Computed values

| crystal | space group | case | functional | result |
|---|---|---|---|---|
| intermetallic Pt5Cu4 | I4/mmm | (100) surface, film thickness 8.1 Å | EAM (force field) | surface energy σ 2.40 J m-2 |
| Rb2Ag2ZrSe2Te2 | C2 | potassium-for-rubidium substitution, sublattice concentration 1/8 | HSE06 hybrid DFT | computed max. energy gap near EF 2.424 eV; computed E_gap (HOMO-LUMO) 2.424 eV |
| Sb2Ga2O4SeS | I4mm | - | HSE06 hybrid DFT | electron band mass 0.32 m_e |
| Ge3Si | R-3 | As substituting for Si, 1 in 16 | r2SCAN meta-GGA | DOS near EF (about ±0.4 eV) 0.184 states/eV per atom |
| radium strontium platinum oxide Ra2SrPtO6 | Fm-3m | yttrium-for-radium substitution, sublattice concentration 1/8 | BEEF-vdW | DOS near EF (about ±0.4 eV) 0.676 states/eV per atom |
| intermetallic YNi2Zn3 | P6/mmm | lutetium-for-yttrium substitution, sublattice concentration 1/6 | r²SCAN+SOC | DOS near EF (about ±0.4 eV) 0.564 states/eV per atom |
| scandium bismuth sulfide Sc2BiS | C2/m | - | HSE06 hybrid DFT | DOS near EF (about ±0.4 eV) 0.390 states/eV per atom |
| scandium indium selenide ScInSe2 | R3m | - | r2SCAN meta-GGA | computed E_gap (HOMO-LUMO) 0.183 eV |